First-principles data

LDA gives a freestanding sheet of SbGaSe$_2$Te (biaxial strain ε$_∥$ = -0.5%) (remark: doubtful) a work function φ of 4.56 eV.

PBE gives a freestanding sheet of SnSTe (biaxial strain ε$_∥$ = +1%) (remark: doubtful) a work function φ of 5.79 eV.

PBEsol gives a sheet of BiInSe3 a work function φ of 5.84 eV.

RPBE predicts that a freestanding sheet of FeBr$_2$ has a work function φ of 5.19 eV.

LDA gives a sheet of HfSeTe (on the lattice of MoSeTe) a work function φ of 4.68 eV.

LDA predicts that a freestanding sheet of YCI has a work function φ of 4.72 eV.

PBE gives a freestanding sheet of WTaTe$_4$ (biaxial strain ε$_∥$ = +0.75%) a work function φ of 4.80 eV.

WC predicts that a two-dimensional structure of SnHfTe4 has a work function φ of 5.19 eV.

MS2 gives a freestanding sheet of ZrSnSe$_4$ (biaxial strain ε$_∥$ = +2%) a work function φ of 6.08 eV.

HSE06 gives a freestanding sheet of TaS$_2$ (remark: doubtful: this k-mesh is coarse for a metal) a work function φ of 5.01 eV.

PBEsol predicts that a sheet of TiSe2 has a work function φ of 5.32 eV.

PBEsol gives a freestanding sheet of HfTiSeSTe$_2$ a work function φ of 5.02 eV.